Calculated properties

compound; system; theory; remark; result
SiHBr₃(ads) → SiBr₃(ads) + H(ads) on the Mo(110) surface; -; rev-vdW-DF2; not checked against measurements; ΔrE for separately adsorbed species -1.36 eV
clean ruthenium (0001) surface; "reaction HfCl4 → HfCl3* + Cl* at a full inhibitor layer of N,N-dimethylaniline (bound by PhNMe2 → C8H10N* + ½ H2; 1.9 per nm²), 1.57 nm² surface unit cell"; r²SCAN+rVV10; "not checked against measurements; the inhibitors move aside, over an unknown barrier"; energy of the adsorbed products relative to the separated reactants -0.09 eV
the reaction Rh(CH2CHCHCH2)* + O* → Rh* + CH2CHCHCH2O* on Rh(211); -; optB88-vdW//rev-vdW-DF2; this method puts whole depositions too far uphill; ΔrE for separately adsorbed species 0.70 eV
hydroxylated wurtzite ZnO(0001) with 5.6×10¹⁴ cm⁻² bridging OH groups; reaction O-H* + ZrCl4 → O-ZrCl3* + HCl (first ligand exchange), surface cell area 1.08 nm²; rev-vdW-DF2//r²SCAN+rVV10; "not checked against measurements; the polar slab has an unscreened field"; "reaction energy from separated reactants to separated products -1.81 eV; reaction energy ΔE, separated reactants → separated products, at the most favorable site found -2.10 eV"
Si(100)-(2×1) surface with one OH and one H per dimer and all OH groups aligned on one side of the row; reaction O-H* + SiMe3(NMe2) → O-SiMe3* + HNMe2 (SiMe3(NMe2) = (dimethylamino)trimethylsilane), 1.18 nm² surface unit cell; ωB97M-V//r²SCAN+rVV10; not checked against measurements; "energy of the adsorbed products relative to the separated reactants -1.33 eV; reaction energy from the separated reactants to the separated products -0.99 eV; energy of desorption of the volatile product 0.34 eV"
reaction CH₂C* + O* → CHC* + OH* on the Ir(211) surface; -; rev-vdW-DF2; not checked against measurements; ΔrE for separately adsorbed species -0.33 eV
W(C₂H₅)F₄(ads) → W(C₂H₅)F₃(ads) + F(ads) on the W(110) surface; -; optB88-vdW//rev-vdW-DF2; this method puts whole depositions too far uphill; ΔrE for separately adsorbed species -0.49 eV
the reaction H2O* + O* → 2 OH* on Al/Sc-terminated Al3Sc(111); -; rev-vdW-DF2; not checked against measurements; ΔrE for separately adsorbed species -0.07 eV
hydrogenated amorphous SiC with 42 atomic percent hydrogen (simulated as Si₄₀C₄₄H₆₀); reaction Si-Si + H2O → Si-OH + H-Si of one molecule with one Si-Si bond, single representative site, bond length 2.4 Å, nearest neighbors 1 H, 1 C and 2 Si for the attacked Si and 3 C and 1 Si for the leaving Si, whose other bonds lie at 89°, 111° and 119° to the breaking bond; r²SCAN+rVV10; "this method missed its lab check on reaction energies; the glass is a bond-switching model"; ΔrE relative to the infinitely separated molecule and glass, negative if exoergic 0.14 eV
hydroxylated α-cristobalite SiO₂(101) (4.9 single silanols/nm²); reaction OH* + BuSH → SBu* + H2O (BuSH = butanethiol), 1.63 nm² surface unit cell; HSE06-D3(BJ)//r²SCAN+rVV10; "not checked against measurements; the gaseous product is hardly bound there"; energy of the adsorbed products relative to the separated reactants 0.34 eV
reaction Ti(N(CH3)2)2Cl* → Ti(N(CH3)2)2* + Cl* on Si-terminated C49-TiSi2(021) (axes a < c < b); -; RPBE//rev-vdW-DF2; this method puts whole depositions too far uphill; ΔrE for separately adsorbed species -0.08 eV
clean copper (111) surface; "reaction MoCl5 → MoCl4* + Cl* at a full inhibitor layer of butanethiol (bound by BuSH → C4H9S* + ½ H2; 6.1 per nm²), less one molecule per cell,, 1.48 nm² surface unit cell"; rev-vdW-DF2//r²SCAN+rVV10; "not checked against measurements; includes a rearrangement of the surface; the inhibitors move aside, over an unknown barrier"; energy of the adsorbed products relative to the separated reactants -1.39 eV